Task: estimate the DFT-r2SCAN result for a complex of Al-site Hf and Al-site Si (Hf_Al–Si_Al) in wurtzite AlN (charge 0, C1 symmetry).
Answer: mean separation of the defect's silicon atom from 3 neighbouring nitrogen atoms 1.827 Å and net μ_spin 0 μ_B